Simulation summary

Formula; System; Theory; Remark; Result
Fd-3m Si_(1−x)Zn_x with x = 1.56% (7.7×10²⁰ substitutional Zn atoms per cm³); periodic neutral impurities, r2SCAN lattice of the undoped host, spin-orbit coupling neglected; HSE06 on r2SCAN geometries; "not checked against measurements; its carriers are neither clearly free nor bound"; "ΔE_CBM (doped minus undoped, host cores aligned) 0.077 eV; spectral weight retained by the conduction band edge 98 %; Zn-projected weight of the conduction-band edge 1.1 %"
Fd-3m Ge_(1−x)Mn_x with x = 1.56% (6.8×10²⁰ substitutional Mn atoms per cm³); neutral dopants in a periodic supercell, undoped r2SCAN lattice parameters, without SOC, CBM taken at L; TASK on r2SCAN geometries; "not checked against measurements; its carriers are neither clearly free nor bound"; "ΔE_CBM (doped minus undoped, host cores aligned) 0.094 eV; spectral weight retained by the conduction band edge 90 %; Mn-projected weight of the conduction-band edge 0.5 %; difference in conduction band edge energy between spin channels (minority minus majority) -0.018 eV"
Si3Ge (P-4m2) with Mn on 6.25% of the Ge sites (7.5×10²⁰ cm⁻³); ordered alloy, periodic array of neutral dopants, at the undoped r2SCAN lattice, no spin-orbit coupling; HSE06 on r2SCAN geometries; "not checked against measurements; its carriers are neither clearly free nor bound"; "ΔE_CBM (doped minus undoped, host cores aligned) 0.062 eV; spectral weight retained by the conduction band edge 75 %; Mn-projected weight of the conduction-band edge 7.4 %"